First-principles data

r2SCAN and r2SCAN+rVV10 predicts that SbBO3 [Cc] (remark: signs depend on the cell's orientation) has an ions' part of the Pockels coefficient (r33) of -4.73 pm/V, an ions' part of the Pockels coefficient (r51) of -2.63 pm/V, an ions' part of the Pockels coefficient (r13) of -2.56 pm/V, an ions' part of the Pockels coefficient (r23) of -2.57 pm/V, an ions' part of the Pockels coefficient (r42) of -1.74 pm/V and an ions' part of the Pockels coefficient (r21) of -0.77 pm/V.
r²SCAN gives monoclinic CaGe$_{2}$HfO$_{7}$ [No. 5] (remark: signs depend on the cell's orientation) an ions' part of the Pockels coefficient (r43) of -5.09 pm/V, an ions' part of the Pockels coefficient (r41) of 3.90 pm/V, an ions' part of the Pockels coefficient (r32) of -1.28 pm/V, an ions' part of the Pockels coefficient (r61) of 0.92 pm/V, an ions' part of the Pockels coefficient (r52) of 0.67 pm/V and an ions' part of the Pockels coefficient (r22) of -0.68 pm/V.